First-principles data

(110) SrTiO3/CaTiO3 perovskite SL, 2 and 2 cation planes in turn, stress-free by DFT (LDA) (remark: not checked against measurements) => ΔE_f w.r.t. 0.5 SrTiO3 + 0.5 CaTiO3 (both perovskite) 61.1 meV per formula unit